[r²SCAN] Cu3Ag2Al2 [C2/m]: ε2^inter(3 eV) = 11, ε2^inter(5 eV) = 5.1